We ran r2SCAN meta-GGA on Ru2Si in Cm and found that its average QTAIM charge of Ru is -0.33 e and its average QTAIM charge of Si is 0.67 e.
We ran r2SCAN meta-GGA on Zr4NS in I41md and found that its ε2 at 0.5 eV excluding the intraband (Drude) term is 41, its ε2 at 0.75 eV excluding the intraband (Drude) term is 29, its ε2 at 1 eV excluding the intraband (Drude) term is 26, its ε2 at 1.25 eV excluding the intraband (Drude) term is 22, its ε2 at 1.5 eV excluding the intraband (Drude) term is 20 and its ε2 at 2 eV excluding the intraband (Drude) term is 20.
When Nd3IrO7 in Pm is calculated with HSE06 hybrid DFT (remark: 4f levels left out), the computed band gap is 1.37 eV.
When Y2Ni2Ir in C2/c is calculated with r2SCAN meta-GGA, the partial DOS of Y 4d states at EF per eV and Y atom is 0.57, the partial DOS of Ni 3d states at EF per eV and Ni atom is 0.48 and the partial DOS of Ir 5d states at EF per eV and Ir atom is 0.48.